1. SrCa$_5$S$_6$ (space group #12): r2SCAN phonon cut-off frequency ν$_{max}$ 341 1/cm, highest LO phonon frequency at Γ 341 1/cm, ⟨ω$_{ph}$⟩ 193 1/cm, Debye temperature from the first moment of the phonon density of states 370 K, largest phonon DOS gap 0 1/cm, E$_{ZPE}$ 35.9 meV atom⁻¹